Compound  System  Method  Remark  Segregation energy from the tenth atomic layer to the second atomic layer (negative if favourable) [eV]  Segregation energy from the tenth atomic layer to the fourth atomic layer (negative if favourable) [eV]  Segregation energy from the tenth atomic layer to the sixth atomic layer (negative if favourable) [eV]  Segregation energy from the tenth atomic layer to the eighth atomic layer (negative if favourable) [eV]
H-covered InP(001)-2×2  neutral Al atom on In's site, one H on each dimer, 1.39 nm² cell  rev-vdW-DF2//r²SCAN+rVV10  r2SCAN+rVV10 missed its lab check  0.13  -0.19  0.00  -0.05
H-covered InP(001)-2×2  neutral Ga atom on In's site, one H on each dimer, 1.39 nm² cell  RPBE//r²SCAN+rVV10  r2SCAN+rVV10 missed its lab check  0.01  -0.19  0.00  -0.04